Calculated properties

Formula	Case	Functional	Remark	Fermi-level-independent charge state in the band gap of amorphous InGaZnO4 [e]
O-vacancy defect near the interface of an amorphous Al2O3 film on amorphous InGaZnO4	distance to interface 2 = 0.7 Å, in a-InGaZnO4, nearest neighbors 1 × Al, 1 × Ga, 1 × In	HSE06	one site in one model; shallow levels aren't counted; a lower structure may be missing	2
Si_Ga with an additional H near the a-SiO2/a-InGaZnO4 interface, model 2	in the amorphous InGaZnO4, 4.2 Å away from interface 1	r2SCAN	one site in one model; shallow levels aren't counted	2
an O vacancy with added 2 F near the interface of amorphous HfO2 on amorphous InGaZnO4	6.3 Å into the amorphous InGaZnO4 from interface 1	r2SCAN	one site in one model; shallow levels aren't counted	0.00